First-principles data

Compound, Space group, Functional, Energy of formation [eV per atom]
Nb2HfC2, "Immm, orthorhombic", r2SCAN, -0.8
AlGaTe3, "Cc, monoclinic", r²SCAN+rVV10, -0.5
AlSc2Si, "Amm2, orthorhombic", r2SCAN, -0.7
VTl3Se4, "I-43m, cubic", r²SCAN+rVV10, -0.6
Ca16Sn15PO48, P-1, r²SCANh, -2.5
PdBaSb2, "Cmcm, orthorhombic", r²SCAN+rVV10, -0.9
GaInZn2O5, "P63/mmc, hexagonal", r2SCAN, -1.8
Ni3Fe7, "P4/mmm, tetragonal", r2SCAN, 0.0
NiSr6Ba2, "Fm-3m, cubic", r²SCAN+rVV10, 0.0
Sr2InTaO6, P21/c, HSE06, -2.8
AgCaLi2, "Pnna, orthorhombic", r2SCAN, -0.2
AgSbSe3, "C2/m, monoclinic", r²SCAN+rVV10, -0.1
Al4Ru3Li, "Pmmm, orthorhombic", LDA, -0.6
Hf4Ca23GeO32, "Cm, monoclinic", r2SCAN, -3.3
YTa3O9, P21/m, LDA, -3.4
TlAcO3, P21/m, r2SCAN, -2.2
ZrGd2O5, "P21/c, monoclinic", r2SCAN, -3.7
IrPrP, "I41md, tetragonal", r2SCAN, -1.3
CuAsO4, "C2/c, monoclinic", r2SCAN, -1.0
Ti7Zn8SiN16, "P1, triclinic", r²SCANh, -1.1
In2AsTe3, "Immm, orthorhombic", r²SCAN+rVV10, -0.2
Mo8Sc7ZnBa16O48, "Fmmm, orthorhombic", r²SCAN+U, -3.0
Ta2CuTe4, "Pm, monoclinic", r2SCAN, -0.3
InSbSe, C2/m, r²SCAN+rVV10, -0.3